Task: estimate the r2SCAN-D4//PBE0-D3(BJ) result for the gas-phase reaction Mo(NtBu)2(OtBu)2 → Mo(NtBu)2(OH)(OtBu) + Me2C=CH2 (remark: not checked against measurements).
Answer: reaction enthalpy ΔHr at T = 298 K 77.9 kJ mol⁻¹

Q: What does ωB97M(2)//PBE0-D3(BJ) give for the gas-phase reaction CH2CHOH → CH2CHO + H (remark: not checked against measurements)?
A: The reaction enthalpy ΔrH at T = 298 K is 355.5 kJ mol⁻¹.

Q: What does optB88-vdW//PBE0-D3(BJ) give for the gas-phase reaction IrCl(CO)3 → IrCl(CO)2 + CO (remark: not checked against measurements)?
A: The reaction enthalpy ΔrH at T = 298 K is 139.7 kJ mol⁻¹.

Q: What does r2SCAN-D4//PBE0-D3(BJ) give for the gas-phase reaction Si(NEtMe)4 + H2S → Si(NEtMe)3(SH) + HNEtMe (remark: not checked against measurements)?
A: The reaction enthalpy ΔHr at T = 298 K is -0.6 kJ mol⁻¹.

Q: What does rev-vdW-DF2//PBE0-D3(BJ) give for the gas-phase reaction HfCp2Cl2 → HfCp2Cl + Cl (remark: not checked against measurements)?
A: The reaction enthalpy ΔrH at T = 298 K is 445.4 kJ mol⁻¹.

Task: estimate the r2SCAN-D4//ωB97X-D3(BJ) result for the gas-phase reaction SiH2I2 + CH3OH → SiHI2OCH3 + H2.
Answer: enthalpy change of the reaction at 298 K -106.3 kJ mol⁻¹

Q: What does PBE0-D3(BJ) give for the gas-phase reaction BiEt3 + NH3 → BiEt2(NH2) + C2H6 (remark: not checked against measurements)?
A: The reaction enthalpy ΔHr at T = 298 K is -6.5 kJ mol⁻¹ and the ΔS(298 K, 1 bar) for the reaction is 15 J/(mol K).

Q: What does CCSD(T)//ωB97X-D3(BJ) give for the gas-phase protolysis AlF3 + (CH3)2NNH2 → Al(CH3N(CH3)NH)F2 + HF?
A: The enthalpy change of the reaction at 298 K is 54.5 kJ mol⁻¹.

Task: estimate the ωB97M(2)//PBE0-D3(BJ) result for the gas-phase reaction Al(acac)I2 → Al(acac)I + I (acac: acetylacetonate) (remark: not checked against measurements).
Answer: reaction enthalpy ΔrH at T = 298 K 367.0 kJ mol⁻¹

Q: What does CCSD(T)//ωB97X-D3(BJ) give for the ligand redistribution Si(OCH3)4(g) + AlH3(g) → SiH(OCH3)3(g) + AlH2(CH3O)(g) (remark: not checked against measurements)?
A: The enthalpy change of the reaction at 298 K is -15.5 kJ mol⁻¹.

Q: What does r2SCAN+rVV10//PBE0-D3(BJ) give for the gas-phase reaction AlH2(MeCp) → AlH3 + cyclo[C(CH2)CHCHCHCH] (remark: the same calculation in ωB97M-V missed its lab check)?
A: The reaction enthalpy ΔrH at T = 298 K is 216.8 kJ mol⁻¹.

Q: What does CCSD(T)//PBE0-D3(BJ) give for the gas-phase reaction Hhfac → CF3C(OH)CHCO + CF3 (Hhfac: hexafluoroacetylacetone (enol), hfac: hexafluoroacetylacetonate) (remark: not checked against measurements)?
A: The reaction enthalpy ΔrH at T = 298 K is 382.3 kJ mol⁻¹.

Task: estimate the PBE0-D3(BJ)//ωB97X-D3(BJ) result for the gas-phase silylation MoO2(acac)2 + Si2H6 → MoO2(SiH3)(acac) + SiH3OC(CH3)(CHC(CH3)(O)) (acac: acetylacetonate) (remark: not checked against measurements; a species has a lower, rearranged form).
Answer: enthalpy change of the reaction at 298 K 61.5 kJ mol⁻¹

Q: What does CCSD(T)//PBE0-D3(BJ) give for the gas-phase reaction Al(OtBu)3 + H2O → Al(OH)(OtBu)2 + tBuOH (remark: not checked against measurements)?
A: The reaction enthalpy ΔHr at T = 298 K is 4.7 kJ mol⁻¹.

Task: estimate the ωB97M-V//ωB97X-D3(BJ) result for the gas-phase abstraction TaH3Cp2 + H → TaH2Cp2 + H2 (remark: this method missed its lab check on transition metals' reaction enthalpies; strong spin-orbit coupling is left out).
Answer: enthalpy change of the reaction at 298 K -172.1 kJ mol⁻¹, ΔG of reaction at 100 °C and 1 bar -180.9 kJ mol⁻¹, ΔG of reaction at 200 °C and 1 bar -183.2 kJ mol⁻¹, ΔG of reaction at 300 °C and 1 bar -185.5 kJ mol⁻¹ and ΔG of reaction at 400 °C and 1 bar -187.8 kJ mol⁻¹

Q: What does ωB97M-V//PBE0-D3(BJ) give for the gas-phase reaction B(OiPr)3 + H2O → B(OH)(OiPr)2 + iPrOH (remark: not checked against measurements)?
A: The reaction enthalpy ΔHr at T = 298 K is 8.3 kJ mol⁻¹, the ΔG_rxn at 298 K and 1 bar is -5 kJ mol⁻¹, the ΔG_rxn at 500 K and 1 bar is -16 kJ mol⁻¹ and the ΔG_rxn at 700 K and 1 bar is -27 kJ mol⁻¹.

Q: What does r2SCAN-D4//ωB97X-D3(BJ) give for the addition VOCl3(g) + NH3(g) → V(NH2)(OH)Cl3(g) (remark: not checked against measurements)?
A: The enthalpy change of the reaction at 298 K is 78.4 kJ mol⁻¹.

Q: What does ωB97M-V//ωB97X-D3(BJ) give for the gas-phase reaction Si(CH3)3(OCH3) + Si(OH)3(Si(OH)3) → Si(CH3)3(Si(OH)3) + Si(OH)3(OCH3) (second reactant: a molecular model of an oxygen vacancy, which is an Si-Si bond; surface modeled: silica) (remark: not checked against measurements)?
A: The enthalpy change of the reaction at 298 K is -14.1 kJ mol⁻¹, the ΔG of reaction at 100 °C and 1 bar is -20.6 kJ mol⁻¹, the ΔG of reaction at 200 °C and 1 bar is -22.2 kJ mol⁻¹, the ΔG of reaction at 300 °C and 1 bar is -23.7 kJ mol⁻¹ and the ΔG of reaction at 400 °C and 1 bar is -25.2 kJ mol⁻¹.

Q: What does PBE0-D3(BJ)//ωB97X-D3(BJ) give for the gas-phase ligand exchange HfI4 + AlH3 → HfHI3 + AlH2I (remark: not checked against measurements)?
A: The enthalpy change of the reaction at 298 K is 39.7 kJ mol⁻¹.

Task: estimate the ωB97M(2)//PBE0-D3(BJ) result for the gas-phase reaction Si5H12 + NH3 → Si(SiH3)3(NH2) + SiH4 (remark: not checked against measurements).
Answer: reaction enthalpy ΔHr at T = 298 K -15.1 kJ mol⁻¹

Task: estimate the PBE0-D3(BJ)//ωB97X-D3(BJ) result for the protonolysis channel of the gas-phase TiF4 + (CH3)2NNH2 reaction leading to Ti(CH3N(CH3)NH)F3 + HF (remark: the same calculation in ωB97M-V missed its lab check on transition metals' reaction enthalpies).
Answer: enthalpy change of the reaction at 298 K 32.9 kJ mol⁻¹

Q: What does PBE0-D3(BJ) give for the gas-phase reaction Ir(allyl)(C2H4)2 + H2 → IrH(C2H4)2 + propene (remark: not checked against measurements)?
A: The reaction enthalpy ΔHr at T = 298 K is 77.0 kJ mol⁻¹ and the ΔS(298 K, 1 bar) for the reaction is 83 J/(mol K).

Q: What does r2SCAN-D4//PBE0-D3(BJ) give for the gas-phase reaction Zn(C2H5)(acac) → Zn(C2H5) + acac (acac: acetylacetonate) (remark: not checked against measurements)?
A: The reaction enthalpy ΔrH at T = 298 K is 394.5 kJ mol⁻¹.

Q: What does r2SCAN-D4//PBE0-D3(BJ) give for the gas-phase reaction BiH2(OMe) → BiH + MeOH (remark: not checked against measurements; spin-orbit coupling is treated only roughly)?
A: The reaction enthalpy ΔHr at T = 298 K is 5.8 kJ mol⁻¹.